DFT results

| compound | symmetry | case | theory | remark | result |
|---|---|---|---|---|---|
| KBa2TlI6 | R3 | Na substituting for Ba (site 1 of 2), 1 in 8 | DFT-PBEsol | - | net spin magnetisation per cell 1 μ_B; largest atomic spin magnetic moment 0.216 μ_B |
| β-MgMoO4 | C2/m | Ni substituting for Mo (site 2 of 2), 1 in 4 | PBEsol+SOC | - | net spin magnetisation per cell 3.996 μ_B; largest atomic spin magnetic moment 1.127 μ_B; maximum on-site orbital magnetic moment (absolute value) 0.074 μ_B |
| FrMnF₃ | Pm-3m | neutral vacancy on the Fr sublattice, cell size N_atoms = 30 | DFT (r2SCAN) | - | net spin magnetisation per cell 1 μ_B; largest atomic spin magnetic moment 4.464 μ_B |
| Mg₃ZnO₄ | C2/m | neutral vacancy on the Mg sublattice (site 3 of 3), cell size N_atoms = 32 | WC | - | net spin magnetisation per cell 1.999 μ_B; largest atomic spin magnetic moment 0.304 μ_B |
| NaSe | P6₃/mmc | As-on-Se substitution, site fraction 1/16 | DFT-PBEsol | - | net spin magnetisation per cell 1 μ_B; largest atomic spin magnetic moment 0.287 μ_B |
| 2H-BaNiO3 | P63/mmc | Mo substituting for Ni, 25% Mo | AM05 | - | net spin magnetisation per cell 1.998 μ_B; largest atomic spin magnetic moment 1.318 μ_B |
| ZnSeO₃ | Pnma | Ag-on-Zn substitution, site fraction 1/8 | BLYP | - | net spin magnetisation per cell 1 μ_B; largest atomic spin magnetic moment 0.388 μ_B |
| Zn₂In₂O₅ | R3m | P-on-O substitution (site 5 of 5), site fraction 1/20 | AM05 | - | net spin magnetisation per cell 0.951 μ_B; largest atomic spin magnetic moment 0.473 μ_B |
| Cd₅ZnSTe₅ | P3m1 | In-on-Cd substitution (site 4 of 5), site fraction 1/15 | DFT (r2SCAN) | doubtful: the moment doesn't fit the electron count, so bands are partly filled on this k-mesh | net spin magnetisation per cell 0.778 μ_B; largest atomic spin magnetic moment 0.204 μ_B |
| Na₂NiPbO₄ | P2/m | F-on-O substitution (next to 3 Na, 2 Ni and 1 Pb), doped with 25% fluorine | mTASK | - | net spin magnetisation per cell 1 μ_B; largest atomic spin magnetic moment 0.318 μ_B |
| wurtzite CdTe | P6₃mc | P-on-Cd substitution, site fraction 1/18 | r²SCAN+rVV10 | - | net spin magnetisation per cell 1 μ_B; largest atomic spin magnetic moment 0.423 μ_B |
| BaYAgSSe₂ | Cmcm | Bi-on-Se substitution, site fraction 1/12 | DD-r²SCANH | - | net spin magnetisation per cell 1 μ_B; largest atomic spin magnetic moment 0.299 μ_B |
| akimotoite (MgSiO3) | R-3 | Sb substituting for Mg, 1 in 14 | r²SCAN+rVV10 | - | net spin magnetisation per cell 1 μ_B; largest atomic spin magnetic moment 0.214 μ_B |
| Mg₅VO₆ | C2/m | neutral F interstitial, cell size N_atoms = 36 | DFT (r2SCAN) | - | net spin magnetisation per cell 8 μ_B; largest atomic spin magnetic moment 2.357 μ_B |
| Na3FeF6 | P21/c | Zn substituting for Fe, 1 in 4 | TM | - | net spin magnetisation per cell 14 μ_B; largest atomic spin magnetic moment 4.106 μ_B |
| Sr3V2O8 | R-3m | Rh substituting for Sr (10-fold site), 1 in 6 | BLYP | - | net spin magnetisation per cell 3 μ_B |
| Al5As3Se3 | Pm | neutral As interstitial, 33-atom cell | mBJ | - | net spin magnetisation per cell 1 μ_B; largest atomic spin magnetic moment 0.317 μ_B |
| rock-salt BaO | - | Zr-on-Ba substitution, site fraction 1/16 | mBJ | doubtful: the moment doesn't fit the electron count, so bands are partly filled on this k-mesh | net spin magnetisation per cell 1.333 μ_B; largest atomic spin magnetic moment 0.029 μ_B |
| MgTe | R3m | Bi-on-Te substitution (site 1 of 3), site fraction 1/21 | DFT-PBEsol | - | net spin magnetisation per cell 1 μ_B; largest atomic spin magnetic moment 0.283 μ_B |
| BaAl₂Se₂Te₂ | Cccm | neutral vacancy on the Al sublattice, cell size N_atoms = 28 | DFT (r2SCAN) | - | net spin magnetisation per cell 1 μ_B; largest atomic spin magnetic moment 0.284 μ_B |
| KRhO₂ | R-3m | N-on-O substitution, doped with 7.14% nitrogen | TASK | - | net spin magnetisation per cell 1 μ_B; largest atomic spin magnetic moment 0.315 μ_B |
| RbSbS₂ | P-1 | P-on-S substitution (site 3 of 4), site fraction 1/16 | DFT (r2SCAN) | - | net spin magnetisation per cell 1 μ_B; largest atomic spin magnetic moment 0.393 μ_B |
| wurtzite InAs | P63mc | Pd substituting for In, 5.56% Pd | AM05 | doubtful | net spin magnetisation per cell 0.010 μ_B; largest atomic spin magnetic moment 0.002 μ_B |
| Zn2SeTe | P3m1 | Sb substituting for Te (site 3 of 4), 1 in 12 | r²SCAN+rVV10 | doubtful: the moment doesn't fit the electron count, so bands are partly filled on this k-mesh | net spin magnetisation per cell 0.551 μ_B; largest atomic spin magnetic moment 0.082 μ_B |